Simulation summary

r²SCAN+rVV10 predicts that a Cl atom (bonded to Al, and to Hf of the surface; one of 2 alike) of intact adsorbed AlCl3 on bare, unpassivated (-111) surface of the monoclinic polymorph of HfO2 (coverage 0.76 per nm²) has an interatomic distance between bonded Cl and Al atoms of 2.20 Å, a Cl–Hf bond length to the surface of 2.75 Å and a height h above the top non-H atom of the adsorbate-free slab of 1.8 Å.